DFT results

At the PBEsol ΔSCF on r²SCAN+rVV10 geometries level, an N atom (bonded to 2 C and Hf, and to La of the surface; one of 3 alike) of intact adsorbed HfCp(NMe2)3 on bare hexagonal La2O3(0001) (coverage 0.83 per nm²) (remark: its lab check passed, but had no case like this; a little less sure, as it converged slowly) shows a N 1s BE (vs. E_vac of the adsorbate-free surface, one-point calibration to experiment) of 402.58 eV.
At the HSE06 ΔSCF on r²SCAN+rVV10 geometries level, an N atom (bonded to N, and to Hf of the surface) of intact adsorbed N2 on fluorinated m-HfO2(001) with 7.6 bridging F/nm² (coverage = 0.95/nm2) (remark: its lab check passed, but had no case like this; one of several forms of this termination; the surface is metastable, as it has a lower form; less sure, as electrons probably drifted into a level that the hole pulls down) shows a N 1s BE (vs. E_vac of the adsorbate-free surface, one-point calibration to experiment) of 409.32 eV.
According to HSE06 ΔSCF on r²SCAN+rVV10 geometries, an N atom (in a molecule with no bond to the surface; bonded to 2 C and Zr; accepting an H bond from O; one of 3 alike) of intact adsorbed ZrCp(NMe2)3 on α-cristobalite SiO2(101) with 4.9 single silanols per nm² (coverage 0.61 per nm²) (remark: its lab check passed, but had no case like this; at best metastable, as a reacted form is lower) has a N 1s BE (vs. E_vac of the adsorbate-free surface, one-point calibration to experiment) of 403.64 eV.
At the HSE06 ΔSCF on r²SCAN+rVV10 geometries level, an N atom (in C4H12HfN2; bonded to 2 C and Hf; accepting an H bond from O) of the adsorbed product of the step O-H* + O-Hf(NMe2)3* → (O)2Hf(NMe2)2* + HNMe2 (earlier: Hf(NMe2)4 binds at O-H and loses NMe2 as HNMe2) on (-111)-oriented monoclinic ZrO2 after surface hydroxylation (4.5 × 10¹⁴ OH/cm² in bridging sites) (coverage = 0.75/nm2) (remark: its lab check passed, but had no case like this; the product may have lower forms) shows a N 1s BE (vs. E_vac of the adsorbate-free surface, one-point calibration to experiment) of 402.37 eV.
According to r²SCAN ΔSCF on r²SCAN+rVV10 geometries, a surface N atom (bonded to 3 Al, and to C of the adsorbate; level with the adsorbate-free surface's top heavy atom) beside intact adsorbed hexafluorobutadiene on bare (10-10) face of AlN (coverage = 1.08/nm2) (remark: its lab check passed, but had no case like this; at best metastable, as a reacted form is lower) has a N 1s BE (vs. E_vac of the adsorbate-free surface, one-point calibration to experiment) of 402.51 eV, a nitrogen 1s core-electron binding energy shift (ΔCEBE) from the same level in the substrate of 1.41 eV, an initial-state component of the N 1s binding energy shift with respect to the substrate line of 0.85 eV and a final-state contribution to the N 1s core-level shift relative to the substrate peak of 0.56 eV.
At the LAK ΔSCF on r²SCAN geometries level, an N atom (bonded to 1 Al at 1.90 Å and 4 Ti at 1.97 to 2.37 Å; bonded to the added Al; in the electrode's outer plane) at Al on Ti's site (1.0 Å outside the electrode's outer plane) in a stack of monoclinic ZrO2(010) between TiN(001) electrodes with 5.5 more O per nm² (remark: atoms' shifts narrowly missed their lab check; one small model of the interface; atoms move off their sites) shows a N 1s CEBE (zero at EF, scale calibrated to one measured line) of 396.09 eV and a N 1s XPS chemical shift from the mean line of the electrode interior in the defect-free stack of -1.02 eV.
According to HSE06 ΔSCF on r²SCAN+rVV10 geometries, an N atom (in C2H8NSi; bonded to 2 C and Si, and to Si of the surface) of reacted SiH3(NMe2) (split into C2H8NSi (on N and Si) and H (on Si)) on bare (0001) face of beta-Si3N4 (coverage = 0.67/nm2) (remark: its lab check passed, but had no case like this; the surface is metastable, as it has a lower form; other products may be lower) has a N 1s BE (vs. E_vac of the adsorbate-free surface, one-point calibration to experiment) of 406.28 eV and a nitrogen 1s core-electron binding energy shift (ΔCEBE) from the same level in the substrate of 3.62 eV.
According to HSE06 ΔSCF on r²SCAN+rVV10 geometries, a surface N atom (bonded to 3 Ga, and to Al of the adsorbate; 0.1 Å above the adsorbate-free surface's top heavy atom) beside intact adsorbed AlEt3 on bare (10-10) face of GaN (coverage = 1.01/nm2) (remark: its lab check passed, but had no case like this; at best metastable, as a reacted form is lower) has a N 1s BE (vs. E_vac of the adsorbate-free surface, one-point calibration to experiment) of 402.05 eV and a nitrogen 1s core-electron binding energy shift (ΔCEBE) from the same level in the substrate of 0.26 eV.
At the RPBE ΔSCF on r²SCAN+rVV10 geometries level, a surface N atom (bonded to H and 3 Ti, and to In of the adsorbate; 0.1 Å above the adsorbate-free surface's top heavy atom) beside the adsorbed product of the step N-H* + InMe3 → N-InMe2* + CH4 on (111)-oriented TiN with one NH on every N site of the next growth layer (coverage = 1.08/nm2) (remark: its lab check passed, but had no case like this; an idealized termination; the product may have lower forms) shows a BE(N 1s) relative to the Fermi edge with single-line experimental calibration of 396.99 eV and a nitrogen 1s core-electron binding energy shift (ΔCEBE) from the same level in the substrate of -0.22 eV.
At the r²SCAN ΔSCF on r²SCAN+rVV10 geometries level, an N atom (bonded to 2 C and Zr, and to Ge of the surface; one of 2 alike) of intact adsorbed ZrCp(NMe2)3 on bare Ge(100), with buckled dimers (p(2×2)) (coverage 0.78 per nm²) (remark: its lab check passed, but had no case like this) shows a N 1s BE (vs. E_vac of the adsorbate-free surface, one-point calibration to experiment) of 404.15 eV.
According to PBEsol ΔSCF on r²SCAN+rVV10 geometries, an N atom (in C6H18N3Ti; bonded to 2 C and Ti; one of 2 alike) of the adsorbed product of the step Ti(NMe2)4 → Ti(NMe2)3* + NMe2* on bare Ni(111) (coverage 1.20 per nm²) (remark: its lab check passed, but had no case like this; the product may have lower forms; the hole is probably overscreened in this small cell) has a BE(N 1s) relative to the Fermi edge with single-line experimental calibration of 397.96 eV.
According to r²SCAN ΔSCF on r²SCAN+rVV10 geometries, an N atom (bonded to 2 C and Ta, and to Si of the surface) of intact adsorbed Ta(NMe2)5 on clean (010)-oriented NiSi surface (Pnma convention, b shorter than a and c) (coverage = 0.44/nm2) (remark: its lab check passed, but had no case like this; the thin slab distorts; the surface is metastable, as it has a lower form; at best metastable, as a reacted form is lower) has a BE(N 1s) relative to the Fermi edge with single-line experimental calibration of 399.98 eV.
According to PBEsol ΔSCF on r²SCAN+rVV10 geometries, an N atom (bonded to C and W, and to Mg of the surface) of intact adsorbed W(NtBu)2(NMe2)2 on bare (100) face of MgO (coverage = 0.57/nm2) (remark: its lab check passed, but had no case like this) has a N 1s BE (vs. E_vac of the adsorbate-free surface, one-point calibration to experiment) of 402.15 eV.
At the RPBE ΔSCF on r²SCAN+rVV10 geometries level, a surface N atom (bonded to 5 Ta, and to Ta of the adsorbate; 0.6 Å below the adsorbate-free surface's top heavy atom) beside intact adsorbed TaCl5 on bare cubic TaN(100), distorted (coverage 0.65 per nm²) (remark: its lab check passed, but had no case like this; the thin slab distorts; the surface is metastable, as it has a lower form; the slab is probably too thin, so it may be 0.4 eV off) shows a BE(N 1s) relative to the Fermi edge with single-line experimental calibration of 398.08 eV and a nitrogen 1s core-electron binding energy shift (ΔCEBE) from the same level in the substrate of -0.37 eV.
According to PBEsol ΔSCF on r²SCAN+rVV10 geometries, an N atom (bonded to 2 C and Hf) of intact adsorbed HfCp(NMe2)3 on adsorbate-free Ta(110) (coverage = 0.81/nm2) (remark: its lab check passed, but had no case like this; partly dissociated, with a bond stretched by over 18%; the hole is probably overscreened in this small cell; a charge-transfer final state, so the main line may lie higher) has a BE(N 1s) relative to the Fermi edge with single-line experimental calibration of 398.41 eV.
According to r²SCAN ΔSCF on r²SCAN+rVV10 geometries, an N atom (in C4H12HfN2; bonded to 2 C and Hf) of the adsorbed product of the step Hf(NMe2)3* → Hf(NMe2)2* + NMe2* (earlier: Hf(NMe2)4 dissociates at its bond to NMe2) on pristine am-InGaZnO4 surface (coverage = 0.86/nm2) (remark: its lab check passed, but had no case like this; one small patch, and a learned potential made the glass; the product may have lower forms) has a N 1s BE (vs. E_vac of the adsorbate-free surface, one-point calibration to experiment) of 403.09 eV.
At the PBEsol ΔSCF on r²SCAN+rVV10 geometries level, an N atom (bonded to 2 C, and to Ga of the surface) of intact adsorbed pyridine on bare (010) face of beta-Ga2O3 (coverage = 0.73/nm2) (remark: its lab check passed, but had no case like this; the surface is metastable, as it has a lower form; less sure, as electrons probably drifted into a level that the hole pulls down) shows a N 1s BE (vs. E_vac of the adsorbate-free surface, one-point calibration to experiment) of 406.26 eV.
At the r²SCAN ΔSCF on r²SCAN+rVV10 geometries level, an N atom (bonded to 2 C and Si, and to In of the surface) of intact adsorbed SiMe3(NMe2) on bare (111) slab of bixbyite-phase In2O3 (coverage = 0.56/nm2) (remark: its lab check passed, but had no case like this) shows a N 1s BE (vs. E_vac of the adsorbate-free surface, one-point calibration to experiment) of 404.66 eV.
At the r²SCAN ΔSCF on r²SCAN+rVV10 geometries level, an N atom (in C8H20N2OTa; bonded to C and Ta) of the adsorbed product of the step O-Ta(NtBu)(NEt2)2* + H2O → O-Ta(NtBu)(NEt2)(OH)* + HNEt2 (earlier: Ta(NtBu)(NEt2)3 binds at O-H and loses NEt2 as HNEt2) on amorphous Ta2O5 with 4.7 OH per nm² (coverage 0.79 per nm²) (remark: its lab check passed, but had no case like this; one small patch, and a learned potential made the glass; the surface is metastable, as it has a lower form; the product may have lower forms) shows a N 1s BE (vs. E_vac of the adsorbate-free surface, one-point calibration to experiment) of 401.63 eV.
According to r²SCAN ΔSCF on r²SCAN+rVV10 geometries, an N atom (bonded to 2 C and Zr, and to Ir of the surface; one of 2 alike) of intact adsorbed Zr(NEtMe)4 on adsorbate-free Ir(111) (coverage = 0.63/nm2) (remark: its lab check passed, but had no case like this) has a BE(N 1s) relative to the Fermi edge with single-line experimental calibration of 397.81 eV.
At the r²SCAN ΔSCF on r²SCAN+rVV10 geometries level, an N atom (bonded to 2 C and Si, and to Ti of the surface; one of 2 alike) of intact adsorbed SiMe2(NMe2)2 on clean anatase TiO2(101) surface (coverage = 0.86/nm2) (remark: its lab check passed, but had no case like this) shows a N 1s BE (vs. E_vac of the adsorbate-free surface, one-point calibration to experiment) of 404.62 eV.
At the r²SCAN ΔSCF on HSE06 geometries level, an added N atom (bonded to 1 O at 1.50 Å, 2 Al at 1.88 to 1.94 Å and 1 Zn at 2.19 Å; 2.1 Å into the amorphous Al2O3 from the interface) at an O vacancy with 2 N in place of 2 O beside it (charge +2; 1.2 Å into the amorphous Al2O3 from the interface) in a stack of amorphous Al2O3 on an amorphous InGaZn4O7 substrate (remark: atoms' shifts narrowly missed their lab check; one small model of the interface; includes a wider rearrangement of the stack) shows a core-level N 1s binding energy (on a scale that puts the mean O 1s line of the amorphous Al2O3 at 531 eV, calibrated to one measured line of each element) of 398.58 eV.
According to PBEsol ΔSCF on r²SCAN+rVV10 geometries, an N atom (bonded to 2 H and N) of intact adsorbed N2H4 on adsorbate-free Al(111) (coverage = 0.91/nm2) (remark: its lab check passed, but had no case like this) has a BE(N 1s) relative to the Fermi edge with single-line experimental calibration of 400.19 eV.
At the r²SCAN ΔSCF on r²SCAN+rVV10 geometries level, an N atom (in C4H13AlNO; bonded to 3 C and Al) of the adsorbed product of the step O-AlH2(NEtMe2)* + H2O → O-AlH(OH)(NEtMe2)* + H2 (earlier: AlH3(NEtMe2) binds at O-H and loses H as H2) on hydroxylated α-Al2O3(0001), with 15.3 bridging OH per nm² (coverage 0.73 per nm²) (remark: its lab check passed, but had no case like this; the product may have lower forms) shows a N 1s BE (vs. E_vac of the adsorbate-free surface, one-point calibration to experiment) of 404.16 eV.
According to PBEsol ΔSCF on r²SCAN+rVV10 geometries, an N atom (in C8H25HfN4; bonded to H, 2 C and Hf) of reacted Hf(NMe2)4 (turned into C8H25HfN4 (with H from the slab, on O)) on Si0.5Ge0.5(100), with OH on each dimer's Si and H on its Ge, on alternate sides of the row (coverage 0.82 per nm²) (remark: its lab check passed, but had no case like this; one random arrangement of the alloy; other products may be lower) has a N 1s BE (vs. E_vac of the adsorbate-free surface, one-point calibration to experiment) of 404.23 eV.
At the PBEsol ΔSCF on r²SCAN+rVV10 geometries level, an N atom (bonded to 2 C and W, and to Cu of the surface; one of 2 alike) of intact adsorbed W(NtBu)2(NMe2)2 on bare Cu(111) (coverage 0.67 per nm²) (remark: its lab check passed, but had no case like this) shows a BE(N 1s) relative to the Fermi edge with single-line experimental calibration of 398.82 eV.
According to r²SCAN ΔSCF on r²SCAN+rVV10 geometries, an N atom (in C2H6N; bonded to 2 C, and to 2 W of the surface) of the adsorbed product of the step SiMe3(NMe2) → SiMe3* + NMe2* on 0.5 ML O(3-fold hollow)/W(110)-(2×1) (coverage = 0.88/nm2) (remark: its lab check passed, but had no case like this; the product may have lower forms) has a BE(N 1s) relative to the Fermi edge with single-line experimental calibration of 398.45 eV.
According to r²SCAN ΔSCF, an N atom (bonded to 5 Ti at 2.04 to 2.08 Å; 2.2 Å from the defect's centre; 4.2 Å into the electrode from the electrode's other outer plane) at a Ti vacancy (4.2 Å into the electrode from the electrode's outer plane) in a stack of metal-insulator-metal stack of monoclinic (010) HfO2 with (001) TiN electrodes (remark: atoms' shifts narrowly missed their lab check; one small model of the interface; the stack has a lower, rebuilt form) has a N 1s CEBE (zero at EF, scale calibrated to one measured line) of 396.53 eV and a N 1s XPS chemical shift from the mean line of the electrode interior in the defect-free stack of -0.50 eV.
At the PBEsol ΔSCF on r²SCAN+rVV10 geometries level, an N atom (bonded to 2 C and Hf, and to Ti of the surface; one of 2 alike) of intact adsorbed Hf(NEtMe)4 on clean C54-TiSi2(001) (coverage = 0.64/nm2) (remark: its lab check passed, but had no case like this; the thin slab distorts; the surface is metastable, as it has a lower form) shows a BE(N 1s) relative to the Fermi edge with single-line experimental calibration of 398.45 eV.
According to PBEsol ΔSCF on r²SCAN+rVV10 geometries, an N atom (in C3H8N; bonded to 2 C, and to 2 Mo of the surface) of reacted Zr(NEtMe)4 (split into C9H24N3Zr (on Mo and O) and C3H8N (on Mo)) on 0.5 ML O(3-fold hollow)/Mo(110)-(2×1) (coverage = 0.55/nm2) (remark: its lab check passed, but had no case like this; other products may be lower) has a BE(N 1s) relative to the Fermi edge with single-line experimental calibration of 398.37 eV.
At the PBEsol ΔSCF on r²SCAN+rVV10 geometries level, an N atom (bonded to 2 C and Si, and to Zn of the surface) of intact adsorbed SiMe3(NMe2) on bare zinc-blende ZnS(110) (coverage = 0.82/nm2) (remark: its lab check passed, but had no case like this) shows a N 1s BE (vs. E_vac of the adsorbate-free surface, one-point calibration to experiment) of 404.69 eV.
At the PBEsol ΔSCF on HSE06 geometries level, an added N atom (bonded to 1 O at 1.51 Å, 1 Ga at 1.93 Å, 1 Zn at 2.14 Å and 1 Hf at 2.34 Å; 0.2 Å into the amorphous HfO2 from the interface) at an O vacancy with added N (charge +1; 0.2 Å into the amorphous HfO2 from the interface) in a stack of amorphous HfO2 on an amorphous InGaZn4O7 substrate (remark: atoms' shifts narrowly missed their lab check; one small model of the interface) shows a core-level N 1s binding energy (on a scale that puts the mean O 1s line of the amorphous HfO2 at 531 eV, calibrated to one measured line of each element) of 399.66 eV.